[r²SCAN] W₃Te (space group Pm-3n): formation energy = 0.87 eV per atom
[PET-MAD-S 1.6 (machine-learned potential)] LiInS (space group Cmcm): formation energy = -0.97 eV per atom